DFT results

- low-density amorphous InGaZnO4 (5.24 g/cm³), Ga atom (bonded to 4 O; 3.24 Å from the defect) at an O vacancy holding two H (charge 0; as two H on metals; the missing O was bonded to 2 In and 1 Ga; nearest metals Ga at 1.8 Å, In at 2.3 Å, In at 2.4 Å, Ga at 3.2 Å and Ga at 3.4 Å): r²SCAN (remark: such values missed their lab check; a learned potential made the glass) ⁷¹Ga C_Q -15.8 MHz, quadrupolar asymmetry 0.59
- a-InGaZnO (In:Ga:Zn = 1:1:2), Ga atom (bonded to 5 O; 3.73 Å from the defect) at an O vacancy holding one H (charge -1; as H on metal; the missing O was bonded to 1 In and 2 Zn; nearest metals Zn at 1.6 Å, Zn at 1.9 Å, In at 2.0 Å, Zn at 3.0 Å and Zn at 3.1 Å): LAK on r2SCAN geometries (remark: such values missed their lab check; a learned potential made the glass; it may ionize in a larger cell; metals trap two of the electrons, and in HSE06 such forms are almost never as stable as charge +1) ⁷¹Ga C_Q -28.5 MHz
- a-InGaZnO (In:Ga:Zn = 2:1:2), Ga atom (bonded to 4 O; 3.43 Å from the defect) at an O vacancy holding one H (charge +1; as H on metal; the missing O was bonded to 3 In and 1 Ga; nearest metals Ga at 1.8 Å, In at 2.4 Å, In at 2.5 Å, In at 2.5 Å and Ga at 3.6 Å): HSE06 on r2SCAN geometries (remark: such values missed their lab check; a learned potential made the glass) ⁷¹Ga C_Q 25.6 MHz
- a-InGaO (In:Ga = 1:1), Ga atom (bonded to 4 O; 3.67 Å from the defect) at an O vacancy (charge +2; the missing O was bonded to 2 In and 1 Ga; nearest metals In at 2.1 Å, Ga at 2.5 Å, In at 2.6 Å, In at 3.2 Å and In at 3.3 Å): r²SCAN (remark: such values missed their lab check; a learned potential made the glass; includes a lasting rearrangement of the glass) ⁷¹Ga C_Q 8.1 MHz, quadrupolar asymmetry 0.42